DFT results

With r2SCAN on r2SCAN+rVV10 geometries, we obtain for an O atom (in a molecule with no bond to the surface; bonded to C and Si; accepting an H bond from O; one of 2 alike) of intact adsorbed SiMe2(OMe)2 on OH-terminated α-cristobalite SiO2(101) bearing 4.9 single Si–OH groups per square nanometer (surface concentration Γ = 0.61 nm⁻²) an initial-state Bader charge of O (no core hole) of -1.39 e, a Bader charge of O with the core hole (hole charge included) of -0.79 e, an increase in the adsorbate's Bader electron population with the core hole (an overestimate of the charge transfer) of 0.08 and a spread of the O 1s initial-state shifts across like atoms (highest minus lowest) of 0.09 eV.

Calculations on the complex formed by Zr on the Hf site and N at an interstitial site in monoclinic hafnium dioxide (charge state +3) with DFT (r2SCAN) yield a net atomic charge from Bader analysis for one O atom 2.0 Å from the center of the defect of -1.27 e, an O Bader charge Q_B (single atom, 2.1 Å from defect centre, 3rd highest value among 3 types there) of -1.27 e, a q_Bader(O) for one atom at 2.1 Å from the defect center (2nd highest in value of 3 site types there) of -0.88 e, an O Bader charge Q_B (single atom, 2.1 Å from defect centre, max. value among 3 types there) of -0.82 e, a Bader charge on a single O atom at 2.2 Å from the defect centre, the lower of 2 distinct values there of -1.33 e and a q_Bader(O) for one atom 2.2 Å from the defect center (higher of 2 distinct values at this distance) of -0.88 e.

Calculations on a surface O atom (bonded to H and Ga, and to Sn of the adsorbate; donating an H bond to O; 0.4 Å below the adsorbate-free surface's top heavy atom; one of 2 alike) beside the adsorbed product of the step O-H* + O-Sn(NMe2)3* → (O)2Sn(NMe2)2* + HNMe2 (earlier: Sn(NMe2)4 binds at O-H and loses NMe2 as HNMe2) on hydroxylated (010) face of beta-Ga2O3 bearing 5.8 terminal and 5.8 bridging OH groups per square nanometer (surface concentration Γ = 0.73 nm⁻²) with r2SCAN on r2SCAN+rVV10 geometries (remark: the product may have lower forms) yield an initial-state Bader charge of O (no core hole) of -1.30 e, a Bader charge of O with the core hole (hole charge included) of -0.82 e and a spread of the O 1s initial-state shifts across like atoms (highest minus lowest) of 0.05 eV.